{"formula": "Ti9ZnIn2", "sg": "P4/mmm, no. 123", "case": "neutral Zn_In, 24-atom cell, from the pure elements", "xc": "SevenNet-0 (machine-learned potential)", "formation energy [eV]": 0.17}
{"formula": "BaScSn", "sg": "P4/nmm, no. 129", "xc": "MACE-MPA-0 (machine-learned potential)", "elastic constant C44 [GPa]": 16.76, "Poisson's ratio (Hill average)": 0.216, "longitudinal speed of sound in a polycrystal [km/s]": 2.970, "transverse speed of sound in a polycrystal [km/s]": 1.788, "elastic Debye temperature [K]": 180.3}
{"formula": "ScRu4Sn3", "sg": "I4/mmm", "xc": "GGA-PBEsol", "remark": "without LO-TO splitting", "highest zone-center phonon frequency [cm⁻¹]": 281}
{"formula": "Ti4Zn2Al3Ga3", "sg": "Cm, no. 8", "xc": "r²SCAN", "density [g/cm³]": 5.524, "mean distance to the nearest neighbour [Å]": 2.695, "lattice constant a [Å]": 7.642, "lattice constant b [Å]": 8.005, "lattice constant c [Å]": 6.312, "β of the conventional cell [°]": 107.6}
{"formula": "BaFeP", "sg": "P4/nmm, no. 129", "xc": "GGA-PBEsol", "calculated band gap [eV]": 0.00}
{"formula": "BaSrPtGe", "sg": "R3m", "case": "(11-20) surface, 11.0 Å film", "xc": "r²SCAN", "mean distance to the nearest neighbour [Å]": 2.817, "distance between the film's outermost nuclei [Å]": 9.447, "shortest distance between two atoms [Å]": 2.460}
{"formula": "MnFe6Ge", "sg": "P-6m2", "case": "Zn substituting for Fe (site 2 of 2), 1 in 18", "xc": "GGA-PBEsol", "remark": "doubtful", "lattice constant a [Å]": 4.996, "lattice constant c [Å]": 4.025, "mean distance from the doped site to its 12 nearest neighbours [Å]": 2.524, "change in volume per atom [%]": 1.877}
{"formula": "WTi3O8", "sg": "Immm", "case": "(001) surface, 10.0 Å film", "xc": "GGA-PBEsol", "density of states within about 0.2 eV of the Fermi level [states/eV per atom]": 0.496, "spin polarisation near the Fermi level [%]": 13.97, "largest spin moment on one atom [μB]": 0.483}
{"formula": "RhIn2(110) surface", "sg": "Fm-3m, no. 225", "case": "11.1 Å film", "xc": "mBEEF", "work function [eV]": 4.37}
{"formula": "ZrSnPtSe5S", "sg": "Cm, no. 8", "xc": "MS1", "mean electron effective mass [electron masses]": 0.84}
{"formula": "Cu2ZnSnS4", "sg": "I-4", "case": "neutral Sn vacancy, 32-atom cell, from the pure elements", "xc": "r²SCAN", "formation energy [eV]": 3.41}
{"formula": "MnGa2O4", "sg": "I-4, no. 82", "case": "Pb_Ga (site 2 of 2), 1 in 10", "xc": "LDA+U", "net spin moment of the cell [μB]": 24, "largest spin moment on one atom [μB]": 4.577}